Computed values

According to HSE06 hybrid DFT, the (Zn_Ga + Li_Zn) complex in InGaZnO4 (P2/m) (cation-ordered supercell, global-minimum configuration found per charge state) (remark: the supercell may bias an open shell's anisotropy; not checked against measurements) has a ΔE_f (q = +1, E_F = E_VBM) at a hydrostatic volume change ΔV/V_0 = -1.5% of 92 meV, a ΔE_f (q = +1, E_F = E_VBM) at a hydrostatic volume change ΔV/V_0 = +1.5% of -106 meV, an E_form(ε_biax = -2%) − E_form(ε_biax = 0), (001) plane, q = +1, E_F = E_V of -16 meV, a formation energy change ΔE_form at the VBM for defect charge +1 (uniaxial stress ∥ [100], -1% strain) of -5 meV and a formation energy change ΔE_form at the VBM for defect charge +1 (uniaxial stress ∥ [100], +1% strain) of 4 meV.

According to LAK on r2SCAN geometries, 3C-SiC (F-43m) containing 1.8×10²¹ cm⁻³ of substitutional B_C (3.7% of the C sublattice) (neutral dopants in a periodic supercell, undoped r2SCAN lattice parameters, without SOC) (remark: not checked against measurements; its carriers are neither clearly free nor bound; the valence band edge is ill-defined) has a calculated average position of the spin-majority impurity-derived gap band with respect to the valence band top of 0.14 eV, a calculated low-energy edge of the spin-majority impurity band (IB) in the forbidden gap, measured from the VB top of -0.02 eV, a calculated energy above E_v of the top of the majority-spin impurity band in the band gap of 0.35 eV, a majority-spin in-gap impurity band (IB) filling factor of 92 %, a B-projected weight of the in-gap impurity band (majority spin) of 17 % and a percentage of the dopant-induced majority-spin band in the gap residing on the atoms next to boron of 17 %.

At the HSE06-D3(BJ)//r2SCAN+rVV10 with a ωB97M-V cluster correction level, the etch step (*Ge)SiCl3 → *GeCl + SiCl2(g) (SiCl2 leaving; once the site has reacted with 2 Cl2) on Si0.5Ge0.5(100)-(2×1), with one Cl on each dimer atom (at the Si that starts bonded to Cl at 2.07, Cl at 2.07, Cl at 2.08, Cl at 2.69 and Ge at 2.55 Å, whose 2.07 Å bond breaks, whose 2.55 Å bond breaks, 1.22 nm² cell) (remark: not checked against measurements; includes the strain of a crowded layer; may include the relief of strain in an etched pit; one random arrangement of the alloy; other bonds change too) shows a reaction energy (to the adsorbed products, before desorption) of 0.97 eV.

At the ωB97X-D3(BJ) level, gaseous MeOH⁺ (doublet, cation of: methanol) shows a shortest distance between bonded carbon and hydrogen atoms of 1.087 Å, a largest bond distance r(C–H) of 1.127 Å, a d(C–O) of 1.355 Å and a distance between bonded oxygen and hydrogen atoms of 0.986 Å.

At the r2SCAN+rVV10 level, an m-HfO2 (001) slab in vacuum (P21/c, 6 cation layers) (exchange of one O for 2 Cl on both faces, 1 per face per 26 Å² cell) (remark: not checked against measurements) shows a cation layer 1–2 spacing (surface layer = 1, avg. of both sides) of 2.375 Å, a cation layer 2–3 spacing (surface layer = 1, avg. of both sides) of 2.522 Å and a cation layer 3–4 spacing (surface layer = 1, avg. of both sides) of 2.542 Å.

At the DFT (PBEsol) level, the band of the rock of CH3 bonded to Si (mixed with the antisymmetric Si-C stretch of CH3 bonded to Si; the 3rd highest in wavenumber of 3 such; 2 modes per cell) at the reacting site after the step SiMe3(NMe2) → SiMe3* + NMe2* on bare Si(100), with buckled dimers (p(2×2)) (1.2 nm² cell) (remark: not checked against measurements; the product may have lower forms) shows an IR intensity per cell from the dynamic dipole normal to the surface of 0.0 km/mol.

According to HSE06 on r2SCAN+rVV10 geometries, strontium-doped HfO2 in the polar Pca2_1 phase, Sr on 3.12% of cation sites with compensating V_O on 1.56% of O sites (ε_xx = ε_yy = +1% referred to the polar phase's (001) plane, this phase's own lowest-energy orientation, one SQS realization, Hf31SrO63) (remark: not checked against measurements) has an energy difference from the polar Pca2_1 film, E − E_film(Pca2_1) of -2.3 meV per formula unit.

At the DFT (PBEsol) level, tetragonal (P42/nmc) HfO2 with Al on 3.12% of the cation sites, Gd on 3.12% of the cation sites and compensating vacancies on 1.56% of the O sites (stress-free, one quasi-random Hf30AlGdO63 cell) (remark: not checked against measurements; the tetragonal cell is distorted, and is tetragonal only on average) shows a shortest pseudocubic lattice parameter of 5.063 Å, an intermediate pseudocubic lattice parameter of 5.071 Å and a largest of the three pseudocubic cell lengths of 5.179 Å.

According to transition-state theory on RPBE//r2SCAN+rVV10, the reaction WF5* → WF4* + F* (further dissociation; following WF6 → WF5* + F*; the grafted W is bonded to four W of the surface) on bare W(110) (1.13 nm² cell) (remark: not checked against measurements) has a common logarithm of the reaction rate constant over the barrier (s⁻¹) at T = 100 °C of 7.9, a common logarithm of the reaction rate constant over the barrier (s⁻¹) at T = 200 °C of 8.8, a common logarithm of the reaction rate constant over the barrier (s⁻¹) at T = 300 °C of 9.4 and a common logarithm of the reaction rate constant over the barrier (s⁻¹) at T = 400 °C of 9.8.

At the HSE06 hybrid DFT level, a Sc_Ga center in corundum-type Ga2O3 (remark: this charge state isn't settled) shows a shortest Sc–O separation, defect charge +2 of 1.93 Å, a Sc off-site displacement, q = +2 of 0.24 Å, a shortest Sc–O separation, defect charge 0 of 2.00 Å and a Sc off-site displacement, q = 0 of 0.04 Å.

According to harmonic transition-state theory on r2SCAN+rVV10//rev-vdW-DF2, the conversion of adsorbed AlH3F and adsorbed TiF3 into adsorbed TiHF3 and adsorbed AlH2F on Al-terminated Al3Ti(110) (remark: the same calculation in rev-vdW-DF2 missed its lab check on barriers; may include the slab's own magnetism) has a log₁₀(k_1/s⁻¹), forward step, per site with θ = 1 for each adsorbed reactant, T = 200 °C of 8.5, a log₁₀(k_1/s⁻¹), forward step, per site with θ = 1 for each adsorbed reactant, T = 300 °C of 9.2 and a log₁₀(k_1/s⁻¹), forward step, per site with θ = 1 for each adsorbed reactant, T = 400 °C of 9.7.

According to PBEsol (partly with r2SCAN force constants) + T-matrix, a Pd_C center in cubic diamond (C) (net charge +2 e) (remark: not checked against measurements; from a small supercell, whose images affect the defect strongly) has a resonance frequency for phonon scattering of 5.6 THz.